Simulation summary

Formula & System & Method & Remark & Energy of the solute at its most stable segregation site minus that on a substitutional site in bulk Al$_3$Sc [eV] \\
\hline
W substituting for Al at the Σ11 (113)[1-10] symmetric tilt grain boundary in L12 Al3Sc & one solute atom per 1.11 nm² & r2SCAN & not checked against measurements & -0.17 \\